Calculated properties

We ran r2SCAN + SOC on NaTlMgF6 (P42nm) and found that its spin splitting of the valence band is 0.00 meV and its conduction-band spin splitting is 0.00 meV.
We ran r2SCAN + SOC on C7H4N2O2Se (P21) and found that its spin splitting of the valence band is 0.00 meV and its conduction-band spin splitting is 0.00 meV.
When Na3AgHf2Se6 (C2/m) is calculated with r2SCAN + SOC, the spin splitting of the valence band is 0.00 meV, the k-linear spin-splitting coefficient of the valence band is 0.00 eV Å, the conduction-band spin splitting is 0.00 meV and the spin-splitting coefficient α for conduction electrons is 0.00 eV Å.
When ilmenite-type zinc metastannate is calculated with r2SCAN + SOC, the spin splitting of the valence band is 0.00 meV, the k-linear spin-splitting coefficient of the valence band is 0.00 eV Å, the conduction-band spin splitting is 0.00 meV and the spin-splitting coefficient α for conduction electrons is 0.00 eV Å.
We ran r2SCAN + SOC on CsAuSe2S (C2/c) and found that its spin splitting of the valence band is 0.00 meV, its k-linear spin-splitting coefficient of the valence band is 0.00 eV Å, its conduction-band spin splitting is 0.00 meV and its spin-splitting coefficient α for conduction electrons is 0.00 eV Å.
When LaPaSe4 (P4/mmm) is calculated with r2SCAN + SOC, the spin splitting of the valence band is 0.00 meV, the k-linear spin-splitting coefficient of the valence band is 0.00 eV Å, the conduction-band spin splitting is 0.00 meV and the spin-splitting coefficient α for conduction electrons is 0.00 eV Å.
When CdZnO2 (Pna21) is calculated with r2SCAN + SOC, the spin splitting of the valence band is 0.00 meV, the k-linear spin-splitting coefficient of the valence band is 0.08 eV Å and the conduction-band spin splitting is 0.00 meV.
When C18H16O4 (P-1) is calculated with r2SCAN + SOC, the spin splitting of the valence band is 0.00 meV, the k-linear spin-splitting coefficient of the valence band is 0.00 eV Å, the conduction-band spin splitting is 0.00 meV and the spin-splitting coefficient α for conduction electrons is 0.00 eV Å.
We ran r2SCAN + SOC on Tl2H2Se (C2/m) and found that its spin splitting of the valence band is 0.00 meV, its k-linear spin-splitting coefficient of the valence band is 0.00 eV Å, its conduction-band spin splitting is 0.00 meV and its spin-splitting coefficient α for conduction electrons is 0.00 eV Å.
We ran r2SCAN + SOC on LiLaTh2N4 (Cmcm) and found that its spin splitting of the valence band is 0.00 meV, its k-linear spin-splitting coefficient of the valence band is 0.00 eV Å, its conduction-band spin splitting is 0.00 meV and its spin-splitting coefficient α for conduction electrons is 0.00 eV Å.
When Ba3Zn3(TeO6)(PO4)2 (P321) is calculated with r2SCAN + SOC, the spin splitting of the valence band is 0.00 meV and the conduction-band spin splitting is 0.00 meV.
When Cs3PO4 (cesium phosphate) (Pnma) is calculated with r2SCAN + SOC, the spin splitting of the valence band is 0.00 meV, the k-linear spin-splitting coefficient of the valence band is 0.00 eV Å, the conduction-band spin splitting is 0.00 meV and the spin-splitting coefficient α for conduction electrons is 0.00 eV Å.
When CaCd2TeO6 (P21/c) is calculated with r2SCAN + SOC, the spin splitting of the valence band is 0.00 meV, the k-linear spin-splitting coefficient of the valence band is 0.00 eV Å, the conduction-band spin splitting is 0.00 meV and the spin-splitting coefficient α for conduction electrons is 0.00 eV Å.
We ran r2SCAN + SOC on Rb2Sc2ZrTe6 (C2/m) and found that its spin splitting of the valence band is 0.00 meV, its k-linear spin-splitting coefficient of the valence band is 0.00 eV Å, its conduction-band spin splitting is 0.00 meV and its spin-splitting coefficient α for conduction electrons is 0.00 eV Å.
We ran r2SCAN + SOC on LiLuSe2 (R-3m) and found that its spin splitting of the valence band is 0.00 meV, its k-linear spin-splitting coefficient of the valence band is 0.00 eV Å, its conduction-band spin splitting is 0.00 meV and its spin-splitting coefficient α for conduction electrons is 0.00 eV Å.
We ran r2SCAN + SOC on C9H6O3W (P21/m) and found that its spin splitting of the valence band is 0.00 meV, its k-linear spin-splitting coefficient of the valence band is 0.00 eV Å, its conduction-band spin splitting is 0.00 meV and its spin-splitting coefficient α for conduction electrons is 0.00 eV Å.
When FrClO4 (P42/nmc) is calculated with r2SCAN + SOC, the spin splitting of the valence band is 0.00 meV, the k-linear spin-splitting coefficient of the valence band is 0.00 eV Å, the conduction-band spin splitting is 0.00 meV and the spin-splitting coefficient α for conduction electrons is 0.00 eV Å.
When AgAsO4 (C2/c) is calculated with r2SCAN + SOC, the spin splitting of the valence band is 0.00 meV, the k-linear spin-splitting coefficient of the valence band is 0.00 eV Å, the conduction-band spin splitting is 0.00 meV and the spin-splitting coefficient α for conduction electrons is 0.00 eV Å.
When La3Ga5O12 (lanthanum gallium garnet) (Ia-3d) is calculated with r2SCAN + SOC, the spin splitting of the valence band is 0.00 meV, the k-linear spin-splitting coefficient of the valence band is 0.00 eV Å, the conduction-band spin splitting is 0.00 meV and the spin-splitting coefficient α for conduction electrons is 0.00 eV Å.
We ran r2SCAN + SOC on Li(XeF2)3(AsF6) (P21) and found that its spin splitting of the valence band is 34 meV, its k-linear spin-splitting coefficient of the valence band is 0.15 eV Å, its conduction-band spin splitting is 0.00 meV and its spin-splitting coefficient α for conduction electrons is 0.07 eV Å.
We ran r2SCAN + SOC on Ra2ZnP2 (Ibam) and found that its spin splitting of the valence band is 0.00 meV, its k-linear spin-splitting coefficient of the valence band is 0.00 eV Å, its conduction-band spin splitting is 0.00 meV and its spin-splitting coefficient α for conduction electrons is 0.00 eV Å.
When Tl2CdF8 (C2/m) is calculated with r2SCAN + SOC, the spin splitting of the valence band is 0.00 meV, the k-linear spin-splitting coefficient of the valence band is 0.00 eV Å, the conduction-band spin splitting is 0.00 meV and the spin-splitting coefficient α for conduction electrons is 0.00 eV Å.
We ran r2SCAN + SOC on CaAcAsH2 (Cmcm) and found that its spin splitting of the valence band is 0.00 meV, its k-linear spin-splitting coefficient of the valence band is 0.00 eV Å, its conduction-band spin splitting is 0.00 meV and its spin-splitting coefficient α for conduction electrons is 0.00 eV Å.
We ran r2SCAN + SOC on K3VO4 (potassium orthovanadate) (I-42m) and found that its spin splitting of the valence band is 0.00 meV and its conduction-band spin splitting is 0.00 meV.
When Sr(BF4)2 (P-3m1) is calculated with r2SCAN + SOC, the spin splitting of the valence band is 0.00 meV, the k-linear spin-splitting coefficient of the valence band is 0.00 eV Å, the conduction-band spin splitting is 0.00 meV and the spin-splitting coefficient α for conduction electrons is 0.00 eV Å.
When Rb3PO3S (R3c) is calculated with r2SCAN + SOC, the spin splitting of the valence band is 0.00 meV and the conduction-band spin splitting is 0.00 meV.
We ran r2SCAN + SOC on NaAcCr2O8 (I-4m2) and found that its spin splitting of the valence band is 0.00 meV and its conduction-band spin splitting is 0.00 meV.
When RbBaHgBi (F-43m) is calculated with r2SCAN + SOC, the spin splitting of the valence band is 37 meV, the k-linear spin-splitting coefficient of the valence band is 1.0 eV Å and the conduction-band spin splitting is 5 meV.
We ran r2SCAN + SOC on TlAc(BO3)2 (C2/c) and found that its spin splitting of the valence band is 0.00 meV, its k-linear spin-splitting coefficient of the valence band is 0.00 eV Å, its conduction-band spin splitting is 0.00 meV and its spin-splitting coefficient α for conduction electrons is 0.00 eV Å.
When Rb2HgZr3O8 (R3m) is calculated with r2SCAN + SOC, the spin splitting of the valence band is 0.00 meV, the conduction-band spin splitting is 0.00 meV and the spin-splitting coefficient α for conduction electrons is 0.05 eV Å.
When C6H4HgN4S2 (C2/c) is calculated with r2SCAN + SOC, the spin splitting of the valence band is 0.00 meV, the k-linear spin-splitting coefficient of the valence band is 0.00 eV Å, the conduction-band spin splitting is 0.00 meV and the spin-splitting coefficient α for conduction electrons is 0.00 eV Å.
When LiBiIn4S8 (R3m) is calculated with r2SCAN + SOC, the spin splitting of the valence band is 4 meV and the conduction-band spin splitting is 0.00 meV.